First-principles data

Ca₂Pt₃Ge₅ (Ibam, orthorhombic) by r2SCAN => bare Drude plasma energy 3.38 eV, unscreened plasma energy (minimum over polarisation directions) 3.28 eV, lowest plasmon frequency 16.03 eV, Q_LSP (−ε′/ε″) at 633 nm 0.17, solar absorptance of an opaque sample 43 %, daylight transmission at 10 nm thickness 29 %
BaMg2IrIn (P4/mmm) by r2SCAN => magnetic moment at the Ba site 0.05 μ_B
Sc5W2C7 (Cmmm) by r2SCAN => C11 433 GPa, C12 105 GPa, C13 66.4 GPa, C22 345 GPa, C23 91.1 GPa, C33 355 GPa
C₃H₆KNO₅ (P2₁/c, monoclinic) by r²SCAN+SOC => spin-splitting energy ΔE (VB) 0.00 meV, α (VB spin splitting) 0.00 eV Å, spin-orbit-induced spin splitting in the conduction band 0.00 meV, coefficient α of the linear-in-k spin splitting in the conduction band 0.00 eV Å
Sr₂Pd₆AuSb (C2/m, monoclinic) by r2SCAN => real permittivity ε′ at 633 nm -2.3, imaginary part of the dielectric constant at a wavelength of 633 nm 20
SiTeS (P2₁/c, monoclinic) by HSE06 => calculated bandgap energy 2.68 eV
KLiCdH₄ (P6₃, hexagonal) by r2SCAN => hole effective mass m_h* in the (001) plane 4.0 m0, hole effective mass along the c axis 1.1 m0
ScPd₃Ga₂ (P6₃/mmc, hexagonal) by r2SCAN => C11 240 GPa, C12 119 GPa, C13 99.5 GPa, C33 167 GPa, C44 49.6 GPa
Ca₄InBi (P4/mmm, tetragonal) by r2SCAN => electric field gradient V_zz at Ca -1.76 ×10²¹ V/m², electric field gradient asymmetry η at the calcium nucleus 0.59, absolute value of eQV_zz/h at the calcium nucleus 1.74 MHz, highest Ca NQR frequency 0.359 MHz, electric field gradient V_zz at In 3.55 ×10²¹ V/m², electric field gradient asymmetry η at the indium nucleus 0.00
Ni₅O₆ (C2/m, monoclinic) by HSE06 => size of the largest magnetic moment inside any nickel atomic sphere 1.69 μ_B, size of the largest magnetic moment inside any oxygen atomic sphere 0.14 μ_B
NbGeSb (P4/nmm, tetragonal) by r2SCAN => density of states at the Fermi level with spin-orbit coupling 0.23 per eV per atom
Ba₂Sn (Fm-3m, cubic) by r²SCAN shifted to the HSE06 gap => n(0) 3.27, ion-clamped dielectric constant 10.7, refractive index at a wavelength of 589 nm 3.79, direct optical absorption onset E_onset at 1 μm⁻¹ 0.67 eV, calculated optical absorption onset relative to E_g 0.14 eV, direct optical absorption onset E_onset at 10 μm⁻¹ 1.55 eV
C₆H₆B₂O₄F₂ (P-1, triclinic) by r²SCAN+rVV10 => conduction-band effective mass at 18° to the b direction 0.81 m0, effective mass of electrons at an angle of 16° to the normal of the ab plane 1.3 m0, m_e* (9° from a*) 1.8 m0
Ba3CaS4 (Cmmm) by r²SCAN+rVV10 => energy separation ΔE to the next valence band 0.00 eV
Sc₅ON₄ (Immm, orthorhombic) by r2SCAN => 400–700 nm absorption cross section per volume of a sphere in water in the small-particle limit 3.0 μm²/μm³, 700–1350 nm absorption cross section per volume of a sphere in water in the small-particle limit 31 μm²/μm³
NbFe₂ (Fd-3m, cubic) by r2SCAN => saturation magnetic polarisation J_s 1.26 T, spin polarization of the density of states at the Fermi level 47 %